{"formula": "BiSbOSe2", "sg": "Cmc2_1, #36", "xc": "EV93", "electron effective mass [m_e]": 0.48}
{"formula": "InTi4N2S", "sg": "P-6m2, #187", "case": "+1.2% biaxial strain in the (11-20) plane", "xc": "hybrid DFT (HSE06)", "calculated band gap [eV]": 0.00}
{"formula": "TaNaF6", "sg": "R-3m, #166", "xc": "DFT-PBEsol", "formation energy [eV/atom]": -3.06}
{"formula": "Ni7Rh", "sg": "Fm-3m, #225", "xc": "PET-OMat-S (machine-learned potential)", "remark": "without LO-TO splitting", "highest zone-center phonon [cm-1]": 299}
{"formula": "BiCsSSe", "sg": "R3m, #160", "xc": "WC", "calculated smallest direct gap [eV]": 1.490}
{"formula": "ordered Mg0.5Zn1.5PbTe3", "sg": "Pmm2, #25", "xc": "PET-OMat-S (machine-learned potential)", "formation energy [eV/atom]": -0.42}
{"formula": "Cu4MnS5", "sg": "I-4, #82", "case": "+1% biaxial strain in the (001) plane", "xc": "DFT-PBEsol", "lattice constant a [Å]": 8.198, "lattice constant c [Å]": 5.066, "density [g/cm³]": 4.579, "mean distance to the nearest neighbour [Å]": 2.175, "shortest distance from S to its first shell of neighbours [Å]": 2.128, "longest distance from S to its first shell of neighbours [Å]": 2.269}
{"formula": "W5AlTa4", "sg": "P4/mmm, #123", "xc": "DFT-PBEsol", "density of states within about 0.2 eV of the Fermi level [states/eV per atom]": 0.725, "shear modulus (Hill average) [GPa]": 90.26, "Young's modulus (Hill average) [GPa]": 241.9, "elastic constant C11 [GPa]": 372.5, "elastic constant C12 [GPa]": 195.4, "elastic constant C13 [GPa]": 180.7}
{"formula": "PtAgB", "sg": "P-3m1, #164", "case": "-3% uniaxial strain along [11-20], other dimensions held", "xc": "HSE12s", "calculated band gap [eV]": 0.00}
{"formula": "SnMnNa2Te4", "sg": "P-4, #81", "xc": "DFT (r2SCAN)", "remark": "doubtful: it relaxed to a cell whose proportions differ from the given one's by over 8%", "largest spin moment on one atom [μB]": 4.347, "median energy of the optical transitions [eV]": 4.390}
{"formula": "CuV2", "sg": "Fmmm, #69", "case": "+2.4% biaxial strain in the (001) plane, other dimensions held", "xc": "DFT (r2SCAN)", "mean Fermi velocity [10⁵ m/s]": 3.408, "energy relative to the unstrained cell [meV/atom]": 16.13, "mean in-plane stress, positive in tension [GPa]": 8.560}
{"formula": "Al5Ir6Si", "sg": "Cmmm, #65", "case": "on the lattice of Co6Al5Si", "xc": "HSEsol", "density of states within about 0.4 eV of the Fermi level [states/eV per atom]": 0.359}
{"formula": "Bi3In3Se7S", "sg": "R3m, #160", "case": "+2.25% biaxial strain in the (11-20) plane, other dimensions held", "xc": "DFT (r2SCAN)", "mean distance to the nearest neighbour [Å]": 2.777, "shortest distance from Se to its first shell of neighbours [Å]": 2.721, "longest distance from Se to its first shell of neighbours [Å]": 3.054}
{"formula": "CaSn2Te3", "sg": "P-3m1", "xc": "hybrid DFT (HSE06)", "calculated band gap [eV]": 1.03}
{"formula": "ordered LaRhSi0.5Ge0.5N", "sg": "Imma, #74", "case": "at 5 GPa", "xc": "DFT (r2SCAN)", "lattice constant a [Å]": 5.595, "lattice constant b [Å]": 5.607, "lattice constant c [Å]": 16.68, "density [g/cm³]": 7.774, "mean distance to the nearest neighbour [Å]": 2.087, "shortest distance from Si to its first shell of neighbours [Å]": 1.756}
{"formula": "ordered ZrPtGa0.5Al0.5", "sg": "P-6m2, #187", "xc": "PET-OMat-S (machine-learned potential)", "bulk modulus [GPa]": 144}
{"formula": "Sn2NaYS4", "sg": "P2/m, #10", "xc": "DFT (r2SCAN)", "volume [Å³/atom]": 23.6}
{"formula": "Ti8V", "sg": "I4/mmm", "xc": "MACE-MPA-0 (machine-learned potential)", "volume [Å³/atom]": 16.6}
{"formula": "RhCo2Nb3", "sg": "Cm, #8", "xc": "DFT-PBEsol", "density of states within about 0.4 eV of the Fermi level [states/eV per atom]": 1.074}
{"formula": "ZrPt2S6", "sg": "C2/m", "case": "-1.5% uniaxial strain along [010], other dimensions held", "xc": "r²SCAN+D3(BJ)", "calculated band gap [eV]": 1.09}
{"formula": "NiCoHfSc", "sg": "F-43m, #216", "case": "+2.25% shear strain between [001] and [110]", "xc": "TASK", "density of states within about 0.2 eV of the Fermi level [states/eV per atom]": 0.712, "mean Fermi velocity [10⁵ m/s]": 4.726}
{"formula": "GaBr2I", "sg": "C2/m, #12", "case": "at 6 GPa", "xc": "rev-vdW-DF2", "hole mass (harmonic mean over directions) [m_e]": 0.893}
{"formula": "LiS", "sg": "P6_3/mmc, #194", "case": "+4.5% biaxial strain in the (0001) plane", "xc": "MS-PBEl", "volume [Å³/atom]": 18.4}
{"formula": "ordered Mo0.5W0.5Pt2", "sg": "C2/m, #12", "case": "+0.8% biaxial strain in the (100) plane", "xc": "DFT (r2SCAN)", "longest distance from Pt to its first shell of neighbours [Å]": 2.838, "strain normal to the (100) plane [%]": -0.536}